At the r²SCAN level, rhombohedral Mg₃Sc₄O₉ (#146) shows an energy of the self-trapped electron level below the conduction band edge of 1.97 eV, an electron self-trapping energy of 0.77 eV and a depth of the self-trapped electron level on Sc of 1.97 eV.
At the r2SCAN+rVV10 level, interstitial Co in wurtzite InP (P63mc) shows an interstitial cobalt binding energy of -2.35 eV, a relaxation volume of one Co interstitial of 5.4 Å3 and a change in total cell magnetisation on addition of one cobalt atom of 1 μB.
At the r²SCAN level, the (310) facet of monoclinic Ta₅Ru (#12) shows an E_vac − E_F of 4.68 eV.
At the the study of a defect (r2SCAN, against HSE06's band edges) level, a Fe interstitial (Feᵢ) in β-ZnP₂ shows a mid-gap defect formation energy in the most favourable chemical-potential limit of 2.59 eV and an interstitial formation energy at mid-gap (elemental reference) of 2.08 eV.